First-principles data

1. m-phase Hf₀.₅Zr₀.₅O₂ (P21/c), P dopant at 12.5% of cation sites, compensating cation vacancies at 3.12% of cation sites, stress-free, one quasi-random Zr14Hf13P4O64 cell: DFT-LDA (remark: not checked against measurements) shortest pseudocubic lattice parameter 5.038 angstrom, intermediate-length cell edge in the pseudocubic setting 5.072 angstrom, largest pseudocubic lattice parameter 5.272 angstrom
2. Fe-substituted m-phase Hf₀.₅Zr₀.₅O₂ (P21/c) with a Fe cation fraction of 6.25% and a compensating O-vacancy fraction of 1.56%, stress-free, one quasi-random Hf15Zr15Fe2O63 cell: DFT-LDA (remark: not checked against measurements) shortest pseudocubic lattice parameter 5.067 angstrom, intermediate-length cell edge in the pseudocubic setting 5.136 angstrom, largest pseudocubic lattice parameter 5.228 angstrom
3. Al/F co-doped Hf₀.₅Zr₀.₅O₂ (antipolar o-phase, Pbca, 3.12% Al on cation sites, 1.56% F on anion sites), stress-free, one quasi-random Zr16Hf15AlO63F cell: DFT (r2SCAN) (remark: not checked against measurements) shortest pseudocubic lattice parameter 5.019 angstrom, intermediate-length cell edge in the pseudocubic setting 5.075 angstrom, largest pseudocubic lattice parameter 5.242 angstrom
4. Ge-substituted Hf₀.₅Zr₀.₅O₂ in the antipolar orthorhombic Pbca structure (6.25% of cation sites) with uncompensated vacancies on 1.56% of the O sublattice, stress-free, one quasi-random Hf15Zr15Ge2O63 cell: DFT-LDA (remark: not checked against measurements) shortest pseudocubic lattice parameter 4.964 angstrom, intermediate-length cell edge in the pseudocubic setting 5.020 angstrom, largest pseudocubic lattice parameter 5.182 angstrom
5. polar orthorhombic (Pca21) Hf₀.₅Zr₀.₅O₂ with Gd on 6.25% of the cation sites and compensating vacancies on 1.56% of the O sites, clamped to the polar phase's (001) plane at -2% biaxial strain, in its own lowest orientation, one quasi-random Hf15Zr15Gd2O63 cell: DFT (PBEsol) (remark: not checked against measurements) shortest pseudocubic lattice parameter 4.951 angstrom, intermediate-length cell edge in the pseudocubic setting 5.154 angstrom, largest pseudocubic lattice parameter 5.281 angstrom
6. Gd+Nb co-substituted ZrO₂ with the tetragonal P42/nmc structure (cation-site fractions: 3.12% Gd, 3.12% Nb), stress-free, one quasi-random Zr30GdNbO64 cell: r2SCAN+rVV10 (remark: not checked against measurements) shortest pseudocubic lattice parameter 5.088 angstrom, intermediate-length cell edge in the pseudocubic setting 5.093 angstrom, largest pseudocubic lattice parameter 5.211 angstrom
7. zirconium-doped tetragonal HfO₂ (P42/nmc) at 25% cation substitution, dopants stacked in consecutive adjacent cation planes normal to the polar structure's b axis, stress-free, Hf24Zr8O64 cell: DFT (r2SCAN) shortest pseudocubic lattice parameter 5.066 angstrom, intermediate-length cell edge in the pseudocubic setting 5.067 angstrom, largest pseudocubic lattice parameter 5.207 angstrom
8. antipolar orthorhombic ZrO₂ (space group Pbca) in which lanthanum and aluminum substitute for 6.25% and 6.25% of the cations, respectively, and 3.12% of the oxygen sites are left empty to compensate, stress-free, one quasi-random Zr28La2Al2O62 cell: DFT (PBEsol) (remark: not checked against measurements) shortest pseudocubic lattice parameter 5.063 angstrom, intermediate-length cell edge in the pseudocubic setting 5.111 angstrom, largest pseudocubic lattice parameter 5.201 angstrom
9. m-phase ZrO₂ (P21/c), Ta dopant at 12.5% of cation sites, compensating cation vacancies at 3.12% of cation sites, stress-free, one quasi-random Zr27Ta4O64 cell: hybrid DFT (HSE06) (remark: not checked against measurements) shortest pseudocubic lattice parameter 5.132 angstrom, intermediate-length cell edge in the pseudocubic setting 5.183 angstrom, largest pseudocubic lattice parameter 5.300 angstrom
10. Er-substituted m-phase ZrO₂ (P21/c) with an Er cation fraction of 18.8% and a compensating O-vacancy fraction of 4.69%, stress-free, one quasi-random Zr26Er6O61 cell: r2SCAN+rVV10 (remark: not checked against measurements) shortest pseudocubic lattice parameter 5.198 angstrom, intermediate-length cell edge in the pseudocubic setting 5.232 angstrom, largest pseudocubic lattice parameter 5.336 angstrom
11. nonpolar orthorhombic Pbcn polymorph of HfO₂ in which Nb occupies 3.12% of the metal positions and N occupies 1.56% of the anion positions, stress-free, one quasi-random Hf31NbO63N cell: DFT (r2SCAN) (remark: not checked against measurements) shortest pseudocubic lattice parameter 4.902 angstrom, intermediate-length cell edge in the pseudocubic setting 5.217 angstrom, largest pseudocubic lattice parameter 5.740 angstrom
12. Mg-substituted m-phase ZrO₂ (P21/c) with a Mg cation fraction of 3.12% and a compensating O-vacancy fraction of 1.56%, clamped to the polar phase's (001) plane at 0% biaxial strain, in its own lowest orientation, one quasi-random Zr31MgO63 cell: r2SCAN+rVV10 (remark: not checked against measurements) shortest pseudocubic lattice parameter 5.059 angstrom, intermediate-length cell edge in the pseudocubic setting 5.261 angstrom, largest pseudocubic lattice parameter 5.287 angstrom
13. Be-substituted m-phase HfO₂ (P21/c) with a Be cation fraction of 3.12% and a compensating O-vacancy fraction of 1.56%, clamped to the polar phase's (111) plane at +2% biaxial strain, in its own lowest orientation, one quasi-random Hf31BeO63 cell: DFT (PBEsol) (remark: not checked against measurements) shortest pseudocubic lattice parameter 4.918 angstrom, intermediate-length cell edge in the pseudocubic setting 5.101 angstrom, largest pseudocubic lattice parameter 5.302 angstrom
14. m-phase HfO₂ (P21/c) containing scandium at 9.38% and phosphorus at 9.38% of all cations, stress-free, one quasi-random Hf26Sc3P3O64 cell: DFT (PBEsol) (remark: not checked against measurements) shortest pseudocubic lattice parameter 5.086 angstrom, intermediate-length cell edge in the pseudocubic setting 5.129 angstrom, largest pseudocubic lattice parameter 5.309 angstrom
15. antipolar orthorhombic (Pbca) ZrO2 with Ba on 3.12% of the cation sites and compensating vacancies on 1.56% of the O sites, clamped to the polar phase's (001) plane at -3% biaxial strain, in its own lowest orientation, one quasi-random Zr31BaO63 cell: DFT (PBEsol) (remark: not checked against measurements) shortest pseudocubic lattice parameter 4.901 angstrom, intermediate-length cell edge in the pseudocubic setting 5.118 angstrom, largest pseudocubic lattice parameter 5.316 angstrom
16. tetragonal (P42/nmc) Hf0.5Zr0.5O2 with Mg on 6.25% of the cation sites and compensating vacancies on 3.12% of the O sites, stress-free, one quasi-random Hf15Zr15Mg2O62 cell: DFT (r2SCAN) (remark: not checked against measurements) shortest pseudocubic lattice parameter 5.089 angstrom, intermediate-length cell edge in the pseudocubic setting 5.089 angstrom, largest pseudocubic lattice parameter 5.169 angstrom